Simulation summary

* Mo0.233Ta0.767B in Cmcm, random alloy: r2SCAN enthalpy of mixing 1.9 meV atom⁻¹, solid-solution interaction parameter W 0.021 eV per shared site, ρ_calc 12.97 g/cm^3, excess volume over the linear Vegard interpolation between end members 0.0 %
* Ta0.25Nb0.75Al3 in I4/mmm, random solid solution: r2SCAN enthalpy of mixing -0.6 meV atom⁻¹, solid-solution interaction parameter W -0.014 eV per shared site, ρ_calc 5.17 g/cm^3, excess volume over the linear Vegard interpolation between end members 0.0 %
* Hf0.5Zr0.5 in P63/mmc, random solid solution: r2SCAN enthalpy of mixing 2.8 meV atom⁻¹, solid-solution interaction parameter W 0.011 eV per shared site, ρ_calc 9.77 g/cm^3, excess volume over the linear Vegard interpolation between end members 0.0 %
* Pt0.254Ag0.746 in Fm-3m, random solid solution: r2SCAN enthalpy of mixing -21.7 meV atom⁻¹, solid-solution interaction parameter W -0.114 eV per shared site, ρ_calc 12.98 g/cm^3, excess volume over the linear Vegard interpolation between end members -0.8 %
* Cr0.5W0.5 in Im-3m, random solid solution: r2SCAN enthalpy of mixing 167.6 meV atom⁻¹, solid-solution interaction parameter W 0.670 eV per shared site, ρ_calc 13.71 g/cm^3, excess volume over the linear Vegard interpolation between end members -0.8 %
* RhMg0.767Ga0.233 in Pm-3m, random solid solution: r2SCAN enthalpy of mixing -66.9 meV atom⁻¹, solid-solution interaction parameter W -0.748 eV per shared site, ρ_calc 7.96 g/cm^3, excess volume over the linear Vegard interpolation between end members -0.7 %
* Ta0.25Au0.75 in Im-3m, random alloy: r2SCAN (remark: The cell didn't keep the structure that is given, since its atoms lie 0.41 Å (rms) from their sites and it was strained by 12%, so its values are those of a distorted form) enthalpy of mixing 6.8 meV atom⁻¹, solid-solution interaction parameter W 0.036 eV per shared site, ρ_calc 18.3 g/cm^3, excess volume over the linear Vegard interpolation between end members 0.8 %
* SrMo0.75Cr0.25O4 in I41/a, random alloy: r2SCAN enthalpy of mixing 3.3 meV atom⁻¹, solid-solution interaction parameter W 0.104 eV per shared site, ρ_calc 4.53 g/cm^3, excess volume over the linear Vegard interpolation between end members 0.2 %
* Ca2.238Ba0.762SnO in Pm-3m, random solid solution: r²SCAN+rVV10 enthalpy of mixing 63.8 meV atom⁻¹, solid-solution interaction parameter W 0.561 eV per shared site, ρ_calc 4.41 g/cm^3, excess volume over the linear Vegard interpolation between end members 1.5 %
* ZnGe0.875Ti0.125O3 in R-3, random solid solution: r2SCAN enthalpy of mixing 6.0 meV atom⁻¹, solid-solution interaction parameter W 0.276 eV per shared site, ρ_calc 6.12 g/cm^3, excess volume over the linear Vegard interpolation between end members 0.0 %
* Sr1.5Ba0.5In2O5 in Ima2, random solid solution: r2SCAN enthalpy of mixing 3.0 meV atom⁻¹, solid-solution interaction parameter W 0.073 eV per shared site, ρ_calc 5.89 g/cm^3, excess volume over the linear Vegard interpolation between end members 0.1 %
* Bi0.75Y0.25F3 in Pnma, random solid solution: r2SCAN enthalpy of mixing 5.2 meV atom⁻¹, solid-solution interaction parameter W 0.112 eV per shared site, ρ_calc 7.52 g/cm^3, excess volume over the linear Vegard interpolation between end members -0.5 %
* Y5Ir1.5Rh0.5In4 in Pbam, random solid solution: r2SCAN enthalpy of mixing -0.7 meV atom⁻¹, solid-solution interaction parameter W -0.021 eV per shared site, ρ_calc 7.78 g/cm^3, excess volume over the linear Vegard interpolation between end members 0.0 %
* Dy0.5Y1.5O3 in Ia-3, random solid solution: r2SCAN enthalpy of mixing 0.1 meV atom⁻¹, solid-solution interaction parameter W 0.001 eV per shared site, ρ_calc 5.85 g/cm^3, excess volume over the linear Vegard interpolation between end members 0.0 %
* Sr0.108Ba0.892O in Fm-3m, random solid solution: r2SCAN enthalpy of mixing 8.9 meV atom⁻¹, solid-solution interaction parameter W 0.184 eV per shared site, ρ_calc 5.89 g/cm^3, excess volume over the linear Vegard interpolation between end members 0.1 %
* Ir0.75Bi1.25Te3 in R-3m, random solid solution: r²SCAN+rVV10 enthalpy of mixing 17.9 meV atom⁻¹, solid-solution interaction parameter W 0.191 eV per shared site, net spin magnetic moment per atom 0.00 Bohr magnetons per atom, ρ_calc 8.50 g/cm^3, excess volume over the linear Vegard interpolation between end members 2.4 %
* Sn0.055Pb0.945S in Fm-3m, random solid solution: r²SCAN+rVV10 enthalpy of mixing 1.0 meV atom⁻¹, solid-solution interaction parameter W 0.038 eV per shared site, ρ_calc 7.45 g/cm^3, excess volume over the linear Vegard interpolation between end members 0.1 %
* Pd0.524Mg1.476Si in Fm-3m, random solid solution: r2SCAN (remark: The cell didn't keep the structure that is given, since its atoms moved up to 1.1 Å from their sites, so its values are those of a distorted form) enthalpy of mixing 88.5 meV atom⁻¹, solid-solution interaction parameter W 0.687 eV per shared site, net spin magnetic moment per atom 0.00 Bohr magnetons per atom, ρ_calc 3.40 g/cm^3, excess volume over the linear Vegard interpolation between end members -0.3 %
* GaS0.886Te0.114 in P63/mmc, random solid solution: r²SCAN+rVV10 (remark: The cell didn't keep the structure that is given, since the atoms of one kind of site moved 0.13 Å together, so its values are those of a distorted form) enthalpy of mixing 15.6 meV atom⁻¹, solid-solution interaction parameter W 0.309 eV per shared site, ρ_calc 4.10 g/cm^3, excess volume over the linear Vegard interpolation between end members 1.5 %
* SrRu0.75Zr0.25O3 in Pnma, random solid solution: r2SCAN enthalpy of mixing 0.1 meV atom⁻¹, solid-solution interaction parameter W 0.003 eV per shared site, net spin magnetic moment per atom 0.30 Bohr magnetons per atom, ρ_calc 6.19 g/cm^3, excess volume over the linear Vegard interpolation between end members 0.0 %
* ZrFeP0.25Si0.75 in Pnma, random solid solution: r2SCAN enthalpy of mixing -0.3 meV atom⁻¹, solid-solution interaction parameter W -0.005 eV per shared site, net spin magnetic moment per atom 0.00 Bohr magnetons per atom, ρ_calc 6.41 g/cm^3, excess volume over the linear Vegard interpolation between end members 0.0 %
* Mg0.25Zn0.75O in P63mc, random solid solution: r2SCAN enthalpy of mixing -3.0 meV atom⁻¹, solid-solution interaction parameter W -0.032 eV per shared site, ρ_calc 5.00 g/cm^3, excess volume over the linear Vegard interpolation between end members 0.0 %
* Mo3Ge0.25Ga0.75 in Pm-3n, random solid solution: r2SCAN enthalpy of mixing -3.6 meV atom⁻¹, solid-solution interaction parameter W -0.078 eV per shared site, ρ_calc 9.88 g/cm^3, excess volume over the linear Vegard interpolation between end members 0.0 %
* CuB0.875In0.125S2 in I-42d, random solid solution: r2SCAN enthalpy of mixing 37.8 meV atom⁻¹, solid-solution interaction parameter W 1.381 eV per shared site, ρ_calc 4.23 g/cm^3, excess volume over the linear Vegard interpolation between end members 0.1 %
* Pt0.933Ag0.067S in P42/mmc, random alloy: r2SCAN enthalpy of mixing 5.8 meV atom⁻¹, solid-solution interaction parameter W 0.185 eV per shared site, ρ_calc 9.72 g/cm^3, excess volume over the linear Vegard interpolation between end members 0.0 %
* Sn0.5Ti0.5O2 in P42/mnm, random alloy: r2SCAN enthalpy of mixing 25.2 meV atom⁻¹, solid-solution interaction parameter W 0.303 eV per shared site, ρ_calc 5.65 g/cm^3, excess volume over the linear Vegard interpolation between end members 0.5 %
* Ca0.25Y0.75VO3 in Pnma, random alloy: r²SCAN+U (remark: One of its two starts of the spins gave no result, and may have been far lower, so its energies are only upper limits) enthalpy of mixing -5.1 meV atom⁻¹, solid-solution interaction parameter W -0.135 eV per shared site, net spin magnetic moment per atom 0.35 Bohr magnetons per atom, ρ_calc 5.23 g/cm^3, excess volume over the linear Vegard interpolation between end members -0.2 %
* Gd0.25Bi0.75VO4 in I41/amd, random alloy: r2SCAN enthalpy of mixing 0.8 meV atom⁻¹, solid-solution interaction parameter W 0.027 eV per shared site, net spin magnetic moment per atom 0.00 Bohr magnetons per atom, ρ_calc 6.07 g/cm^3, excess volume over the linear Vegard interpolation between end members 0.0 %
* CdSe0.886Te0.114 in F-43m, random solid solution: r²SCAN+rVV10 enthalpy of mixing 4.2 meV atom⁻¹, solid-solution interaction parameter W 0.082 eV per shared site, ρ_calc 5.63 g/cm^3, excess volume over the linear Vegard interpolation between end members -0.1 %
* Zr2.5Mn2.5Si3 in P63/mcm, random solid solution: r2SCAN enthalpy of mixing 124.4 meV atom⁻¹, solid-solution interaction parameter W 0.796 eV per shared site, net spin magnetic moment per atom 1.00 Bohr magnetons per atom, ρ_calc 5.62 g/cm^3, excess volume over the linear Vegard interpolation between end members 5.6 %
* Hf0.25Mn0.75B2 in P6/mmm, random alloy: r2SCAN enthalpy of mixing 81.3 meV atom⁻¹, solid-solution interaction parameter W 1.300 eV per shared site, ρ_calc 6.90 g/cm^3, excess volume over the linear Vegard interpolation between end members 3.2 %
* Y0.75Ca0.25PtGe2 in Immm, random alloy: r2SCAN enthalpy of mixing -3.6 meV atom⁻¹, solid-solution interaction parameter W -0.077 eV per shared site, ρ_calc 8.92 g/cm^3, excess volume over the linear Vegard interpolation between end members 0.0 %